Compound	Space group	Case	Functional	Remark	Result
gas-phase dissociative ionization e⁻ + SeMe(OtBu) → Se(OtBu)⁺ + CH3 + 2 e⁻	-	-	PBE0-D3(BJ)//ωB97X-D3(BJ)	not checked against measurements	thermochemical threshold energy at 0 K 10.63 eV
MgO	Fm-3m	Pt on Mg's site, net spin 2 μB at charge 0 and 1 μB at charge -1	HSE06 hybrid DFT	-	mass-weighted displacement ΔQ between the charge states (0/-1) 1.95 amu^½ Å; largest displacement of an atom between the charge states (0/-1) 0.23 Å
amorphous oxide with a metal composition of In:Ga:Zn = 2:1:3	-	O atom (bonded to 1 In, 1 Ga and 2 Zn; 2.95 Å from the defect) at an O vacancy (charge 0; the missing O was bonded to 2 In and 1 Zn; nearest metals Zn at 1.3 Å, In at 2.1 Å, In at 2.2 Å, Ga at 2.9 Å and Ga at 3.0 Å)	LAK on r2SCAN geometries	such values missed their lab check; a learned potential made the glass	quadrupole coupling C_Q of ¹⁷O 1.93 MHz
aminated m-HfO2(001) carrying 3.8 μ2-NH2 and 3.8 μ2-OH per nm²	-	band of the Mo-O stretch of O bonded to Mo (one mode per cell) at the reacting site after the step N-H* + MoO2Cl2 → N-MoO2Cl* + HCl, cell area 1.1 nm²	rev-vdW-DF2	such values missed their lab check in r2SCAN+rVV10; the product may have lower forms	harmonic wavenumber 983 cm-1
amorphous In-Zn oxide (In:Zn = 1:3)	-	O atom (bonded to 1 In and 3 Zn; 2.77 Å from the defect) at an O vacancy holding two H (charge 0; as two H on metals; the missing O was bonded to 1 In and 3 Zn; nearest metals In at 2.0 Å, Zn at 2.1 Å, Zn at 2.1 Å, Zn at 2.3 Å and In at 3.3 Å)	r2SCAN meta-GGA	not checked against measurements; a learned potential made the glass; with the core hole its sign may differ	initial-state O 1s binding-energy shift (relative to its element's mean in the defect-free film) -0.13 eV; initial-state O 1s binding-energy shift (relative to the same atom without the defect) -0.05 eV
reaction TiCpCl2* → TiCl2* + (Cp)* on Si-terminated TiSi(210) (axes b < c < a)	-	-	rev-vdW-DF2	this method missed its lab check; DFT didn't follow the whole path	activation barrier from the adsorbed reactant 1.17 eV
an extra Ni atom in fluorosilicate glass (SiOF) with 7% F	-	charge -1, mean over cells' lowest sites	r2SCAN meta-GGA	the glass is a bond-switching model	Bader charge of Ni 0.25 e; net spin moment 1 μB
rhombohedral Bi2Te3	R-3m	interstitial Fe	r2SCAN+rVV10 with HSE06 band edges	a lower state may be missing; a further charge may be stable; a charge may not be stable; this method missed its lab check	highest stable charge 3 e
reaction Co(CH3C(O)CHC(CH2)O)(acac)* → Co(acac)* + CH3C(O)CHC(CH2)O* on Si-terminated CoSi2(111)	-	acac: acetylacetonate	harmonic transition-state theory on r2SCAN+rVV10//rev-vdW-DF2	the same calculation in rev-vdW-DF2 missed its lab check on barriers; the saddle has no imaginary mode on a rigid slab; the barrier may be too low, as DFT didn't follow the whole path	log10 of the forward rate constant in s⁻¹ (200 °C) 10.5; log10 of the forward rate constant in s⁻¹ (300 °C) 10.8; log10 of the forward rate constant in s⁻¹ (400 °C) 11.0; log10 of the backward rate constant in s⁻¹ (300 °C, per site at unit coverages) 4.9
a 5-atom Nb cluster on graphene	-	lowest form found, unreacted with the surface	rev-vdW-DF2	the same calculation in r2SCAN+rVV10 missed its lab check	binding energy per atom against isolated adatoms (positive if bound) 3.10 eV; energy to detach one atom as an isolated adatom 4.38 eV; energy per atom relative to the bulk metal 2.58 eV; energy to split into adsorbed clusters of 3 and 2 atoms 4.68 eV
clean buckled-dimer Ge(100)-p(2×2)	-	reaction AlMe2* → AlMe* + Me* (further dissociation; following AlMe3 → AlMe2* + Me*; the grafted Al is bonded to two Ge of the surface), 1.28 nm² surface cell	rev-vdW-DF2//r2SCAN+rVV10	not checked against measurements	activation barrier 0.73 eV; reverse barrier 0.83 eV
amorphous oxide with a metal composition of In:Ga:Zn = 2:3:1	-	O atom (bonded to 1 In, 1 Ga and 1 Zn at 1.80 to 2.11 Å), pristine, quenched model 8	HSE06 on r2SCAN geometries	such values missed their lab check; a learned potential made the glass	quadrupole coupling C_Q of ¹⁷O 3.69 MHz
Sc at the coincidence interface between Cu(111) and bcc Ta(110)	-	A = 0.78 nm² per solute, coincidence lattice of 14:10 surface meshes, azimuthal rotation 10.2°, Ta strained by 3.1% and -2.7%	r2SCAN meta-GGA	not checked against measurements; an idealized interface, with no sites tried inside the Ta; the conductor would break within itself first	free-surface segregation energy from a substitutional site in bulk Cu (negative if bound) (solute on the Ta fracture surface) 0.00 eV
unfunctionalized RuAl(110)	-	ordered monolayer of the carboxylic acid C19H38O2 (R-COOH → RCOO* + ½ H2, R = octadecyl), 3.99 molecules per square nanometre, with 1 in the computational cell	r2SCAN+rVV10 on rev-vdW-DF2 geometries	not checked against measurements; r2SCAN+rVV10's magnetism here may be an artefact	reaction energy per molecule (from the uncoated surface and the gas, negative if favourable) -2.84 eV; work function of the uncoated surface 4.80 eV
thermal ALD of Pt on Pt(111) from Pt(CH3)2(cod), then HCHO	-	doses: 10 Pa for 2 s then 100 Pa for 10 s, with 5 s purges, cod: 1,5-cyclooctadiene	a mean-field microkinetic model on rev-vdW-DF2 (worse than guessing on published processes)	this model missed its lab check; the precursor already loosens a ligand as it lands; the model has no sink for the precursor's carbon, so any that stays limits growth; no growth of Pt, with solid C favoured; that may be false, as this functional puts deposition too far uphill	net Pt growth per cycle (100 °C) 0.00 atoms/nm²; net Pt growth per cycle (200 °C) 0.00 atoms/nm²; net Pt growth per cycle (300 °C) 0.00 atoms/nm²; net Pt growth per cycle (400 °C) 0.00 atoms/nm²
ligand-exchange pathway from TaH3I2 + SiH4 to TaH4I + SiH3I in the gas phase	-	-	transition-state theory with Eckart tunneling on PBE0-D3(BJ)//ωB97X-D3(BJ)	not checked against measurements	log10 of the rate constant in cm³ molecule⁻¹ s⁻¹ (100 °C, high-pressure limit) -25.3; log10 of the rate constant in cm³ molecule⁻¹ s⁻¹ (200 °C, high-pressure limit) -21.7; log10 of the rate constant in cm³ molecule⁻¹ s⁻¹ (300 °C, high-pressure limit) -19.4; log10 of the rate constant in cm³ molecule⁻¹ s⁻¹ (400 °C, high-pressure limit) -18.0